DFT results

DFT (r2SCAN) run on tetragonal magnesium nickel germanide MgNi9Ge2 (space group P4/mmm) finished: μ_0M = 0.19 T, degree of spin polarisation at the Fermi energy = -66 %